{"formula": "Ni2Si (dinickel silicide)", "sg": "Fm-3m, no. 225", "case": "on the lattice of Ir2Si", "xc": "LDA", "magnetization M [Bohr magnetons per atom]": 0.00}
{"formula": "LaIrCo2", "sg": "R-3m, no. 166", "case": "on the lattice of LaFeCo2", "xc": "HSE", "magnetization M [Bohr magnetons per atom]": 1.01}
{"formula": "Ta2CrMnCo2", "sg": "C2/m", "xc": "GGA-PBEsol", "magnetization M [Bohr magnetons per atom]": 0.07}
{"formula": "CoCu4In", "sg": "F-43m", "xc": "GGA-PBEsol", "remark": "not the ground state", "magnetization M [Bohr magnetons per atom]": 0.17}
{"formula": "VAu", "sg": "P4/nmm, no. 129", "case": "at 16 GPa", "xc": "r2SCAN-L", "magnetization M [Bohr magnetons per atom]": 0.38}
{"formula": "ScPdCoIn", "sg": "F-43m, no. 216", "xc": "GAM", "magnetization M [Bohr magnetons per atom]": 0.26}
{"formula": "NiFe2ZnN", "sg": "P4/mmm, no. 123", "xc": "LDA", "magnetization M [Bohr magnetons per atom]": 0.81}
{"formula": "MnFeZn4", "sg": "P4/mmm, no. 123", "case": "+1.6% uniaxial strain along [100]", "xc": "vdW-DF", "magnetization M [Bohr magnetons per atom]": 0.89}
{"formula": "NiPt2Cu", "sg": "Pmmm, no. 47", "xc": "HSE", "magnetization M [Bohr magnetons per atom]": 0.40}
{"formula": "CdLa2VO6", "sg": "R-3, no. 148", "case": "on the lattice of MgLa2VO6", "xc": "MS-PBEl", "magnetization M [Bohr magnetons per atom]": 0.10}
{"formula": "Cu2MnSiSe4", "sg": "I-42m, no. 121", "case": "on the lattice of Cu2CdSiSe4", "xc": "GGA-PBEsol", "magnetization M [Bohr magnetons per atom]": 0.62}
{"formula": "AgCuF6", "sg": "R-3, no. 148", "case": "+1.2% biaxial strain in the (11-20) plane", "xc": "PBEsol+U", "remark": "doubtful: a missing or small moment may come from starting with too little spin, or none", "magnetization M [Bohr magnetons per atom]": 0.00}
{"formula": "MnIr2Ga", "sg": "Fm-3m", "xc": "LDA", "magnetization M [Bohr magnetons per atom]": 1.01}
{"formula": "VCo3Al2", "sg": "P4/mmm, no. 123", "case": "-2.4% uniaxial strain along [001]", "xc": "LDA (VWN)", "magnetization M [Bohr magnetons per atom]": 0.26}
{"formula": "Mo6RuCo", "sg": "Pm-3, no. 200", "xc": "GGA-PBEsol", "magnetization M [Bohr magnetons per atom]": 0.14}
{"formula": "CrIr3", "sg": "R-3m, no. 166", "xc": "LDA", "magnetization M [Bohr magnetons per atom]": 0.25}